Calculated properties

DFT (r2SCAN) predicts that SrLaPdPt (space group Amm2) has a reflection dip wavelength λ_dip of 570 nm and a reflectance R(λ_dip) of 41 %.
DFT (r2SCAN) predicts that La3Ni2Ga3 (space group P-62m) has a reflection dip wavelength λ_dip of 510 nm and a reflectance R(λ_dip) of 52 %.
DFT (r2SCAN) predicts that Ca3YZn4 (space group P4/mmm) has a reflection dip wavelength λ_dip of 580 nm and a reflectance R(λ_dip) of 45 %.
DFT (r2SCAN) gives LaZn2Ge2 (space group I4/mmm) a reflection dip wavelength λ_dip of 440 nm and a reflectance R(λ_dip) of 53 %.
DFT (r2SCAN) predicts that Nb2RhPd (space group P4/mmm) has a reflection dip wavelength λ_dip of 460 nm and a reflectance R(λ_dip) of 53 %.
DFT (r2SCAN) predicts that LuPbH (space group P-6m2) has a reflection dip wavelength λ_dip of 700 nm and a reflectance R(λ_dip) of 41 %.
DFT (r2SCAN) predicts that La2Ni4Sb3As (space group P-4m2) has a reflection dip wavelength λ_dip of 400 nm and a reflectance R(λ_dip) of 39 %.
r²SCAN+rVV10 predicts that SnTa3Te6 (space group P6_3/mcm) has a reflection dip wavelength λ_dip of 400 nm and a reflectance R(λ_dip) of 36 %.
DFT (r2SCAN) gives Y2Pt2Ag (space group P4/mbm) a reflection dip wavelength λ_dip of 530 nm and a reflectance R(λ_dip) of 43 %.
DFT (r2SCAN) gives Ag3Au (space group Pmmn) a reflection dip wavelength λ_dip of 410 nm and a reflectance R(λ_dip) of 35 %.
DFT (r2SCAN) predicts that Ca3Pd4Al4 (space group I-43m) has a reflection dip wavelength λ_dip of 410 nm and a reflectance R(λ_dip) of 44 %.
DFT (r2SCAN) predicts that Y5Mo2C7 (space group Cmmm) has a reflection dip wavelength λ_dip of 700 nm and a reflectance R(λ_dip) of 39 %.